Calculated properties

B3LYP-D4/C-PCM predicts that the first transition state in the aqueous cleavage of the Si-O bond of Si((CH2)3NH2)(OH)2-OSiH3 (a cluster model of a low-k film or a silane's monolayer) by acid hydrolysis with H3O⁺ (3 further explicit waters, etchant at 1 mol/L, associative path; at this point: Si-O forms) (remark: a structure keeps a stray imaginary mode) has a Si-O bond distance (bond to the leaving group) of 1.721 angstrom, a magnitude of the imaginary wavenumber of 75 cm-1, an interatomic distance r(Si-O) for the developing bond of 2.201 angstrom and an attack angle relative to the bond to the leaving group of 175 degrees.

LC-ωPBE-D3(BJ)/SMD//B3LYP-D4 gives the Ge–Ge bond-breaking reaction of NH4⁺/HF2⁻ with Ge(GeH3)2(OH)-GeH3, a cluster model for germanium, in water (3 additional explicit water molecules, 1 M preassociated etchant, direct pathway without adduct formation) (remark: this method missed its lab check; the change with temperature is unreliable; ωB97M-V's barriers for Ge and SiGe are far above those from measured etch rates) a decadic logarithm of the Eyring–Polanyi rate per bond in s⁻¹ at 80 °C with the pre-formed etchant complex at 1 mol dm⁻³ of -10.5.

DFT-HSE06 predicts that chromium substituting for germanium in rutile germanium oxide [P4_2/mnm] (spin-polarized, total moment 2 μB at charge state 0 and 3 μB at charge state -1) (remark: such energies were too low in their lab check) has a vertical emission energy for radiative electron capture at charge state 0 of 1.35 eV, a vertical excitation energy from the defect level to the CBM, initial charge state -1 of 3.09 eV, a vertical photoluminescence energy for hole capture at charge -1 of 0.68 eV and an E_abs for hole photoemission to the valence band from q = 0 (vertical) of 2.42 eV.

DD-PBE0 on HSE06 geometries predicts that silicon substituting for hafnium neighboring yttrium substituting for hafnium in ferroelectric orthorhombic hafnium dioxide (charge 0, spin 1/2, about C1 symmetry, nucleus: Hf with 7 O at 1.99 to 2.24 Å, 1.99 Å from the atom with the most spin) (remark: a lower, rearranged state exists; the electron may be partly the host's own) has a N↑ − N↓ in the atom's Voronoi cell of -0.014 electrons.